DFT results

Calculations on HfCo$_{4}$Ga (F$\bar{4}$3m) with r2SCAN meta-GGA yield an average volume of hafnium atoms by Bader partitioning of 13.0 Å3, an average volume of cobalt atoms by Bader partitioning of 12.5 Å3 and an average volume of gallium atoms by Bader partitioning of 14.5 Å3. With r2SCAN meta-GGA, we obtain for Sr2AgIn2 (C2/m) a reflectivity at 450 nm of 48 %, a reflectivity at 550 nm of 59 %, a reflectivity at 633 nm of 56 % and a reflectivity at 650 nm of 57 %. Calculations on apatite-type Ba$_{5}$Mn$_{3}$O$_{12}$F with r2SCAN+U yield a K$_{0}$ of 66 GPa. With r2SCAN meta-GGA, we obtain for Sr$_{2}$Ce$_{2}$Ge$_{2}$O (I4/mmm) an average volume per atom of 27.5 Å³ per atom.